Simulation summary

Formula  Space group  Theory  Remark  Result  observed
Nd2Mn3Cu9As7  P-6  r2SCAN  -  permittivity at 633 nm (ε1) 9.4; permittivity at 633 nm (ε2) 24  -
Nb14MoGa  P4/mmm  r2SCAN  -  field gradient Vzz (Mo) 1.46 ×10²¹ V/m²; field gradient's asymmetry (Mo) 0.00; quadrupole coupling size (Mo) 0.775 MHz; highest NQR line (Mo) 0.233 MHz; field gradient Vzz (Ga) 0.00 ×10²¹ V/m²  -
KCuCl2F  I4/mcm  r2SCAN  -  formation energy -1.69 eV/atom  -
YPdAuIn  F-43m  r2SCAN  -  nearest neighbours (Au–In) 2.97 Å; nearest neighbours (Pd–In) 2.97 Å; nearest neighbours (Y–Pd) 2.97 Å  -
orthorhombic NdGaO3  -  HSE06  4f levels left out  calculated band gap 5.60 eV  band gap 3.8 eV (single crystal)
La2Pt4InSn  P-3m1  r2SCAN  -  states at Fermi level with spin-orbit coupling 0.52 per eV per atom  -
NaNd2RuO6  P21/c  r2SCAN shifted to the HSE06 gap  4f levels left out  onset of direct absorption at 1 per μm 2.92 eV; calculated onset above band gap 0.16 eV; onset of direct absorption at 10 per μm 3.09 eV; direct absorption at 589 nm 0.00 per μm; efficiency of an ideal solar cell 0.5 μm thick by direct absorption 4.8 %  -
Mg13Rh  C2/m  r2SCAN  -  mean Bader basin volume (Mg) 15.9 Å³; mean Bader basin volume (Rh) 82.0 Å³  -